Computed values

MgZnGe2O6 (R3)
functional: GW (G0W0 from PBE)
calculated band gap E_g: 5.07 eV